HSE06 run on BaCaSi (Pnma, #62) finished: calculated Eg^dir = 0.66 eV, calculated density = 3.43 g/cm^3, energy above the convex hull of competing phases = -42 meV per atom
HSE06 run on chalcopyrite As2MgSn finished: calculated Eg^dir = 1.30 eV
r2SCAN+U run on B2FeInO6 (R-3, #148) finished: calculated Eg^dir = 2.63 eV
HSE06 run on Mg2GeSiN4 (I-42m) finished: calculated Eg^dir = 3.93 eV